We ran PBEsol on rescaled r2SCAN geometries on decohesion at a (0001) layer of silicon atoms substituting for ruthenium in Ru (P63/mmc, no. 194) (Si coverage 3.95 atoms nm⁻² or 1 per 4 primitive 1×1 cells, no net cell charge, cleavage through a 2.13 Å interlayer gap) (remark: not checked against measurements; may be of another magnetic state) and found that its change in work of separation per Si solute atom vs. the undoped crystal, without surface relaxation is -1.10 eV, its maximum traction under rigid separation (estimated at the r2SCAN peak-traction opening) is 38.4 GPa and its peak traction change Δσ_max/σ_max,0 relative to the pure crystal (estimated at the r²SCAN peak opening) is -8.9 %. We ran DFT (r2SCAN) on decohesion at a (111) layer of silicon atoms substituting for aluminum in Al (Fm-3m, no. 225) (Si coverage 3.63 atoms nm⁻² or 1 per 4 primitive 1×1 cells, no net cell charge, cleavage through a 2.30 Å interlayer gap) (remark: not checked against measurements) and found that its change in work of separation per Si solute atom vs. the undoped crystal, without surface relaxation is -0.14 eV, its critical cleavage stress σ_c for rigid separation is 13.1 GPa and its relative change in maximum cleavage stress compared with the pristine crystal is -3.9 %.